Computed values

Calculations on cubic O₇Sn₂Yb₂ [Fd-3m] with r2SCAN (remark: the magnetic order is undecided) yield a magnetic moment of 0.18 μB/atom. Calculations on monoclinic GaO₃Ta [C2/m] with HSE06 yield a calculated bandgap energy of 3.01 eV. Calculations on a substitutional phosphorus impurity at the sulfur site (P_S) in monoclinic SSiTe [P2₁/c] with the study of a defect (r2SCAN+rVV10, against HSE06's band edges, with one trapped carrier's self-interaction removed) yield a defect formation energy for a midgap Fermi level, minimized over the allowed atomic chemical potentials of 0.94 eV. With r2SCAN, we obtain for tetragonal BO₄V [I-4] a calculated density of 2.48 g/cm³, a decomposition energy (negative if stable) of 15 meV atom⁻¹ and a cohesive energy of the solid of 6.19 eV/atom. With r2SCAN, we obtain for a monoclinic PtRh₂Sn₄(001) slab [C2/m] a WF of 4.27 eV. Calculations on the (101) surface of SrZn [Pnma] with r2SCAN yield a surface energy of 0.51 J m⁻². Calculations on trigonal BaGeO₆Te [P312] with r2SCAN+rVV10 yield a rigidity modulus of 51 GPa and an elastic modulus of 132 GPa. Calculations on the (100) surface of Zr2NiP [P21/m] (no spin) with r2SCAN yield a surface energy of 2.02 J m⁻².